Relaxed structures from a DFT study of these cases:
- the reaction Mn* + CNCH3(g) → Mn(CNCH3)* at a top Mn atom (originally bonded to 5 Cl) on MnCl2(10-14)
- the reaction Mn(CNCH3)* + 2 Cl* → Mn vacancy + MnCl2(CNCH3)(g) at a top Mn atom (originally bonded to 5 Cl) on MnCl2(10-14)
- the reaction Mn* + 2 Cl* → Mn vacancy + MnCl2(g) at a top Mn atom (originally bonded to 5 Cl) on MnCl2(10-14)
- the reaction Mn* + 2 Cl* + CNCH3(g) → Mn vacancy + MnCl2(CNCH3)(g) at a top Mn atom (originally bonded to 5 Cl) on MnCl2(10-14)
- the etch reaction MnCl2(s) + CNCH3(g) → MnCl2(CNCH3)(g) of bulk MnCl2 (R-3m)
- a top Mn atom (originally bonded to 5 Cl) carrying 1 CNCH3 on MnCl2(10-14)

They can include metastable forms and reference structures, such as a clean host or a free molecule. Learned potentials proposed many of the starting structures, and made any amorphous part.

A slab (2 C, 48 Cl, 3 H, 24 Mn and 1 N atoms, net moment 120 μB), relaxed in r2SCAN+rVV10 with the first 18 atoms held:
78
Lattice="13.1473 0 0 5.2802 12.0403 0 0 0 27.5" pbc="T T F"
Cl 13.055 0.14 6
Cl 2.979 2.147 6
Cl 6.051 4.154 6
Cl 9.121 6.161 6
Cl 12.193 8.168 6
Cl 15.264 10.174 6
Cl 8.175 0.903 6.336
Cl 11.246 2.909 6.336
Cl 14.317 4.916 6.336
Cl 4.241 6.923 6.336
Cl 7.312 8.93 6.336
Cl 10.383 10.937 6.336
Mn 10.707 0.38 6.488
Mn 13.779 2.386 6.488
Mn 3.703 4.393 6.488
Mn 6.774 6.4 6.488
Mn 9.845 8.407 6.488
Mn 12.916 10.414 6.488
Mn 8.03 1.127 8.832
Mn 11.103 3.131 8.835
Mn 14.17 5.138 8.832
Mn 4.085 7.166 8.83
Mn 7.156 9.168 8.841
Mn 10.225 11.178 8.83
Cl 10.537 0.651 8.93
Cl 5.556 1.581 8.879
Cl 13.601 2.651 8.93
Cl 8.625 3.577 8.885
Cl 3.524 4.672 8.921
Cl 11.688 5.579 8.885
Cl 6.59 6.683 8.924
Cl 14.748 7.588 8.878
Cl 9.659 8.69 8.924
Cl 4.681 9.617 8.907
Cl 12.734 10.689 8.921
Cl 7.741 11.616 8.905
Cl 7.973 1.228 11.394
Mn 5.496 1.665 11.438
Cl 3.009 2.168 11.36
Cl 11.035 3.232 11.4
Mn 8.564 3.67 11.44
Cl 6.07 4.166 11.377
Cl 14.102 5.235 11.394
Mn 11.629 5.669 11.441
Cl 9.119 6.165 11.39
Cl 4.017 7.237 11.376
Mn 14.692 7.681 11.438
Cl 12.171 8.155 11.377
Cl 7.1 9.256 11.406
Cl 15.236 10.159 11.361
Cl 10.185 11.266 11.375
Mn 4.615 9.711 11.469
Mn 7.678 11.718 11.468
Cl 13.066 0.121 11.626
Mn 2.854 2.404 13.799
Mn 5.909 4.408 13.814
Mn 8.977 6.382 13.827
Mn 12.02 8.398 13.814
Mn 15.079 10.391 13.801
Cl 5.412 1.907 13.945
Cl 14.508 7.85 13.947
Cl 4.369 9.698 13.933
Cl 7.791 11.934 13.931
Cl 8.439 3.879 13.954
Cl 11.486 5.869 13.954
Mn 12.935 0.325 14.191
Cl 3.571 4.652 14.333
Cl 12.733 10.638 14.336
Cl 10.525 0.57 14.357
Cl 13.676 2.631 14.354
Cl 6.647 6.637 14.435
Cl 9.682 8.619 14.434
C 5.684 11.426 16.095
N 6.223 10.607 16.709
H 6.483 8.592 16.909
H 7.97 9.566 16.896
C 6.941 9.519 17.255
H 6.919 9.567 18.342

A slab (2 C, 48 Cl, 3 H, 24 Mn and 1 N atoms, net moment 120 μB), relaxed in r2SCAN+rVV10 with the first 18 atoms held:
78
Lattice="13.1473 0 0 5.2802 12.0403 0 0 0 27.5" pbc="T T F"
Cl 13.055 0.14 6
Cl 2.979 2.147 6
Cl 6.051 4.154 6
Cl 9.121 6.161 6
Cl 12.193 8.168 6
Cl 15.264 10.174 6
Cl 8.175 0.903 6.336
Cl 11.246 2.909 6.336
Cl 14.317 4.916 6.336
Cl 4.241 6.923 6.336
Cl 7.312 8.93 6.336
Cl 10.383 10.937 6.336
Mn 10.707 0.38 6.488
Mn 13.779 2.386 6.488
Mn 3.703 4.393 6.488
Mn 6.774 6.4 6.488
Mn 9.845 8.407 6.488
Mn 12.916 10.414 6.488
Mn 8.027 1.13 8.83
Mn 11.1 3.134 8.833
Mn 14.169 5.142 8.83
Mn 4.088 7.166 8.834
Mn 7.155 9.17 8.841
Mn 10.222 11.175 8.833
Cl 10.534 0.653 8.929
Cl 5.551 1.576 8.877
Cl 13.6 2.655 8.929
Cl 8.622 3.577 8.883
Cl 3.524 4.674 8.923
Cl 11.689 5.582 8.88
Cl 6.591 6.684 8.925
Cl 14.754 7.59 8.878
Cl 9.658 8.689 8.925
Cl 4.683 9.612 8.912
Cl 12.731 10.691 8.922
Cl 7.744 11.611 8.912
Cl 3.001 2.157 11.347
Cl 15.247 10.159 11.348
Cl 7.966 1.228 11.393
Mn 5.491 1.666 11.436
Cl 11.034 3.237 11.397
Mn 8.564 3.668 11.442
Cl 6.064 4.162 11.361
Cl 14.102 5.239 11.392
Mn 11.628 5.674 11.438
Cl 9.121 6.161 11.364
Cl 4.022 7.244 11.392
Mn 14.695 7.681 11.438
Cl 12.178 8.16 11.36
Cl 7.1 9.253 11.417
Cl 10.178 11.265 11.392
Cl 13.066 0.122 11.549
Mn 4.62 9.706 11.486
Mn 7.682 11.706 11.487
Mn 2.823 2.432 13.774
Mn 5.892 4.425 13.793
Mn 8.951 6.422 13.796
Mn 12.009 8.421 13.792
Mn 15.065 10.43 13.775
Cl 5.381 1.916 13.939
Cl 8.423 3.902 13.948
Cl 11.47 5.895 13.946
Cl 14.512 7.881 13.94
Cl 4.38 9.798 13.97
Cl 7.693 11.964 13.971
Mn 12.897 0.384 14.08
Cl 10.466 0.644 14.237
Cl 13.633 2.714 14.236
Cl 3.556 4.664 14.339
Cl 9.669 8.658 14.347
Cl 12.727 10.656 14.343
Cl 6.614 6.661 14.351
C 5.307 11.986 16.227
N 5.453 11.75 17.351
C 5.635 11.452 18.718
H 5.612 10.372 18.857
H 6.598 11.842 19.046
H 17.984 11.914 19.295

A molecule (2 C, 2 Cl, 3 H, 1 Mn and 1 N atoms, net moment 5 μB), relaxed in r2SCAN+rVV10:
9
pbc="F F F"
Mn -2.263 1.162 0.794
Cl -4.047 0.204 -0.087
Cl -1.745 2.819 2.162
C -0.442 0.194 0.129
N 0.547 -0.302 -0.209
C 1.758 -0.904 -0.619
H 1.795 -1.925 -0.242
H 1.802 -0.914 -1.707
H 2.595 -0.334 -0.221
